{"formula": "molybdenum (Mo)", "sg": "No. 223", "case": "(001) surface plane, thickness t = 5.6 Å", "xc": "DFT-r2SCAN", "mean distance to the nearest neighbour [Å]": 2.504, "distance between the film's outermost nuclei [Å]": 4.772, "shortest distance between two atoms [Å]": 2.386}